Calculated properties

MACE-MPA-0 (machine-learned potential) run on Al2Cu3Co [P4mm, tetragonal] finished: GH = 48.22 GPa, Young's modulus (Voigt–Reuss–Hill average) = 129.6 GPa, C11 = 151.7 GPa, C12 = 134.6 GPa, C13 = 122.9 GPa, C33 = 181.9 GPa
MACE-MPA-0 (machine-learned potential) run on SnAl2PtO6 [R3, rhombohedral] finished: GH = 28.17 GPa, Young's modulus (Voigt–Reuss–Hill average) = 79.85 GPa, C11 = 276.1 GPa, C12 = 160.1 GPa, C13 = 94.40 GPa, C33 = 226.8 GPa
PET-OMat-S (machine-learned potential) run on InCo3AuNi [P-6m2, hexagonal] finished: GH = 29.08 GPa, Young's modulus (Voigt–Reuss–Hill average) = 81.79 GPa, C11 = 208.0 GPa, C12 = 181.2 GPa, C13 = 61.05 GPa, C33 = 290.4 GPa
PET-MAD-S 1.6 (machine-learned potential) run on ordered Mg0.5Zn0.5LaGe [Immm, orthorhombic], keeping the MgZnLa2Sn2 lattice finished: GH = 22.69 GPa, Young's modulus (Voigt–Reuss–Hill average) = 55.25 GPa, polycrystalline Poisson's ratio ν (Hill average) = 0.218, longitudinal acoustic velocity (polycrystalline average) = 3.496 km s⁻¹, polycrystalline transverse sound velocity = 2.101 km s⁻¹, Debye temperature derived from elastic moduli = 228.9 K
MACE-MPA-0 (machine-learned potential) run on MoGe2 [Pnma, orthorhombic] finished: GH = 99.36 GPa, Young's modulus (Voigt–Reuss–Hill average) = 246.2 GPa, polycrystalline Poisson's ratio ν (Hill average) = 0.239, longitudinal acoustic velocity (polycrystalline average) = 5.921 km s⁻¹, polycrystalline transverse sound velocity = 3.467 km s⁻¹, Debye temperature derived from elastic moduli = 452.8 K
DFT-PBEsol run on In8IrCu3 [Pm-3m, cubic] finished: GH = 35.01 GPa, Young's modulus (Voigt–Reuss–Hill average) = 91.66 GPa, C11 = 127.1 GPa, C12 = 56.38 GPa, C44 = 34.80 GPa, polycrystalline Poisson's ratio ν (Hill average) = 0.309
MACE-MPA-0 (machine-learned potential) run on Sc2Mg2O5 [P6_3/mmc, hexagonal] finished: GH = 50.49 GPa, Young's modulus (Voigt–Reuss–Hill average) = 134.0 GPa, C11 = 213.6 GPa, C12 = 135.5 GPa, C13 = 65.62 GPa, C33 = 210.4 GPa
PET-OMat-S (machine-learned potential) run on VRu2O6 [P4_2/mnm, tetragonal] (remark: doubtful: it relaxed to a cell whose proportions differ from the given one's by over 8%) finished: GH = 100.0 GPa, Young's modulus (Voigt–Reuss–Hill average) = 260.1 GPa, C11 = 274.9 GPa, C12 = 190.1 GPa, C13 = 162.9 GPa, C33 = 381.3 GPa
SevenNet-0 (machine-learned potential) run on Lu4CO3 [Cmmm, orthorhombic] finished: GH = 67.11 GPa, Young's modulus (Voigt–Reuss–Hill average) = 173.6 GPa, polycrystalline Poisson's ratio ν (Hill average) = 0.293, longitudinal acoustic velocity (polycrystalline average) = 4.430 km s⁻¹, polycrystalline transverse sound velocity = 2.397 km s⁻¹, Debye temperature derived from elastic moduli = 334.4 K
optPBE-vdW run on UTlF6 [R-3, rhombohedral] finished: GH = 8.99 GPa, Young's modulus (Voigt–Reuss–Hill average) = 23.29 GPa, C11 = 42.07 GPa, C12 = 15.37 GPa, C13 = 5.93 GPa, C33 = 34.69 GPa
PET-MAD-S 1.6+D3(BJ) (machine-learned potential) run on AlSeF [P-1, triclinic] finished: GH = 17.77 GPa, Young's modulus (Voigt–Reuss–Hill average) = 44.51 GPa, polycrystalline Poisson's ratio ν (Hill average) = 0.253
PET-MAD-S 1.6 (machine-learned potential) run on Al2GaB2As5 [R3m, rhombohedral] finished: GH = 57.31 GPa, Young's modulus (Voigt–Reuss–Hill average) = 140.5 GPa, C11 = 159.9 GPa, C12 = 43.46 GPa, C13 = 39.77 GPa, C33 = 208.1 GPa
PET-MAD-S 1.6+D3(BJ) (machine-learned potential) run on Au2AgK2FrAs2 [C2/m, monoclinic] finished: GH = 12.83 GPa, Young's modulus (Voigt–Reuss–Hill average) = 33.11 GPa, polycrystalline Poisson's ratio ν (Hill average) = 0.290, longitudinal acoustic velocity (polycrystalline average) = 2.518 km s⁻¹, polycrystalline transverse sound velocity = 1.368 km s⁻¹, Debye temperature derived from elastic moduli = 148.2 K
MACE-MPA-0 (machine-learned potential) run on Pd9Ca2Sr [R-3m, rhombohedral] finished: GH = 37.39 GPa, Young's modulus (Voigt–Reuss–Hill average) = 98.59 GPa, C11 = 141.8 GPa, C12 = 68.35 GPa, C13 = 59.15 GPa, C33 = 158.6 GPa
DFT-r2SCAN run on rhombohedral Al4C3 finished: GH = 124.3 GPa, Young's modulus (Voigt–Reuss–Hill average) = 300.6 GPa, C11 = 351.2 GPa, C12 = 119.7 GPa, C13 = 54.35 GPa
DFT-PBEsol run on ZnBaNaSb [F-43m, cubic], keeping the NaBaHgSb lattice finished: GH = 12.00 GPa, Young's modulus (Voigt–Reuss–Hill average) = 30.87 GPa, C11 = 41.47 GPa, C12 = 15.34 GPa, C44 = 11.34 GPa
PET-OMAD-S (machine-learned potential) run on ordered Mg0.25Cd0.75Se0.25Te0.75 [R3m, rhombohedral] finished: GH = 13.72 GPa, Young's modulus (Voigt–Reuss–Hill average) = 37.02 GPa, C11 = 63.96 GPa, C12 = 31.94 GPa, C13 = 27.93 GPa, C33 = 65.40 GPa
SevenNet-0 (machine-learned potential) run on MnLaSi2 [Cmcm, orthorhombic] finished: GH = 37.07 GPa, Young's modulus (Voigt–Reuss–Hill average) = 98.87 GPa, polycrystalline Poisson's ratio ν (Hill average) = 0.334, longitudinal acoustic velocity (polycrystalline average) = 5.157 km s⁻¹, polycrystalline transverse sound velocity = 2.576 km s⁻¹, Debye temperature derived from elastic moduli = 324.9 K
rVV10 run on CS2 [Cmce], at 0.5 GPa finished: GH = 4.00 GPa, Young's modulus (Voigt–Reuss–Hill average) = 10.81 GPa, polycrystalline Poisson's ratio ν (Hill average) = 0.352
PET-OMat-S (machine-learned potential) run on CoMnC2 [Pm, monoclinic] finished: GH = 57.34 GPa, Young's modulus (Voigt–Reuss–Hill average) = 157.1 GPa, polycrystalline Poisson's ratio ν (Hill average) = 0.370, longitudinal acoustic velocity (polycrystalline average) = 6.331 km s⁻¹, polycrystalline transverse sound velocity = 2.878 km s⁻¹, Debye temperature derived from elastic moduli = 477.7 K
DFT-HSE06 run on InCo [Pm-3m, cubic] (remark: doubtful) finished: GH = 4.92 GPa, Young's modulus (Voigt–Reuss–Hill average) = 14.30 GPa, C11 = 57.90 GPa, C12 = 47.08 GPa, C44 = 4.62 GPa, polycrystalline Poisson's ratio ν (Hill average) = 0.453
MACE-MPA-0 (machine-learned potential) run on YPtSiGe [Cm] finished: GH = 32.05 GPa, Young's modulus (Voigt–Reuss–Hill average) = 87.61 GPa, frequency of the highest optical mode at Γ in the computed cell = 399.7 cm-1, ΔE vs. C2/m order = 7.071 meV atom⁻¹, polycrystalline Poisson's ratio ν (Hill average) = 0.367, longitudinal acoustic velocity (polycrystalline average) = 4.285 km s⁻¹
MACE-MPA-0 (machine-learned potential) run on LaLuAsBi [R3m] finished: GH = 34.09 GPa, Young's modulus (Voigt–Reuss–Hill average) = 86.11 GPa, C11 = 100.8 GPa, C12 = 35.14 GPa, C13 = 44.97 GPa, C33 = 92.95 GPa
EAM (force field) run on Ni3Pt2Co2 [R3m, rhombohedral] finished: GH = 59.23 GPa, Young's modulus (Voigt–Reuss–Hill average) = 160.7 GPa, C11 = 280.4 GPa, C12 = 148.6 GPa, C13 = 129.7 GPa, C33 = 298.0 GPa
DFT-PBEsol run on CuTlSe [P6_3/mmc, hexagonal] finished: GH = 15.92 GPa, Young's modulus (Voigt–Reuss–Hill average) = 43.13 GPa, C11 = 92.94 GPa, C12 = 68.17 GPa, C13 = 31.12 GPa, C33 = 48.72 GPa
MACE-MPA-0 (machine-learned potential) run on ordered Mg0.4Cd0.4Zn0.2Se [R3m, rhombohedral] finished: GH = 25.99 GPa, Young's modulus (Voigt–Reuss–Hill average) = 68.46 GPa, C11 = 94.85 GPa, C12 = 51.12 GPa, C13 = 40.93 GPa, C33 = 104.9 GPa
SevenNet-0 (machine-learned potential) run on PdLu2BaO5 [P4/mbm, tetragonal] finished: GH = 63.31 GPa, Young's modulus (Voigt–Reuss–Hill average) = 166.4 GPa, C11 = 201.6 GPa, C12 = 126.2 GPa, C13 = 95.52 GPa, C33 = 323.0 GPa
PET-OMat-S (machine-learned potential) run on Ga3Co2V3 [P-62m, hexagonal] finished: GH = 75.46 GPa, Young's modulus (Voigt–Reuss–Hill average) = 196.1 GPa, C11 = 254.8 GPa, C12 = 112.8 GPa, C13 = 122.0 GPa, C33 = 243.5 GPa
SevenNet-0 (machine-learned potential) run on In6S2OSe6 [Imm2, orthorhombic] finished: GH = 8.34 GPa, Young's modulus (Voigt–Reuss–Hill average) = 21.29 GPa, polycrystalline Poisson's ratio ν (Hill average) = 0.277, longitudinal acoustic velocity (polycrystalline average) = 2.411 km s⁻¹, polycrystalline transverse sound velocity = 1.339 km s⁻¹, Debye temperature derived from elastic moduli = 143.5 K
PBEsol+D3 run on H5AsCl2 [Imm2, orthorhombic] finished: GH = 3.01 GPa, Young's modulus (Voigt–Reuss–Hill average) = 8.57 GPa, polycrystalline Poisson's ratio ν (Hill average) = 0.424
SevenNet-l3i5 (machine-learned potential) run on AgCo4Pd [F-43m, cubic] finished: GH = 67.20 GPa, Young's modulus (Voigt–Reuss–Hill average) = 181.8 GPa, C11 = 280.9 GPa, C12 = 167.7 GPa, C44 = 75.38 GPa, polycrystalline Poisson's ratio ν (Hill average) = 0.352
EAM (force field) run on CoAgCu6 [P2/m] finished: GH = 28.55 GPa, Young's modulus (Voigt–Reuss–Hill average) = 79.49 GPa, polycrystalline Poisson's ratio ν (Hill average) = 0.392, longitudinal acoustic velocity (polycrystalline average) = 4.223 km s⁻¹, polycrystalline transverse sound velocity = 1.778 km s⁻¹, Debye temperature derived from elastic moduli = 257.3 K